Crystal	Symmetry	System	Theory	Hole mass (harmonic mean over directions) [m_e]
ordered MgTe0.25Se0.75	P-43m	-	r2SCAN	0.534
ScPb2NbO6	Amm2	biaxial ε_∥ = -0.5%, (001) plane	WC	0.586